Calculated properties

According to CCSD(T)//ωB97X-D3(BJ), the gas-phase dissociative electron attachment e⁻ + RuCpMe → RuCp⁻ + CH3 (remark: not checked against measurements; some of this molecule's thresholds have a large triples correction; a ground state's spin is unsure) has a thermochemical reaction threshold ΔE(0 K) of 2.52 eV.